DFT-LDA run on RbYS2 in P63/mmc, +2.25% biaxial strain in the (10-10) plane finished: ΔE vs. the undeformed cell = 7.466 meV atom⁻¹, direction-averaged in-plane stress σ_ip (positive for tension) = 2.127 GPa
SCAN+rVV10 run on La6BiAsO12 in R-3, no. 148 finished: formation energy per atom = -3.1 eV atom⁻¹
DFT-LDA run on TiZn2Sn in P4/mmm, no. 123 finished: V/N = 16 A^3/atom
DFT (r2SCAN) run on Ca4SSe3 in Cmmm, no. 65, biaxial ε_∥ = -2.4%, (001) plane finished: distance from Ca to its farthest first-shell neighbor = 2.957 angstrom, perpendicular strain ε_⊥ along the (001) normal = 1.503 %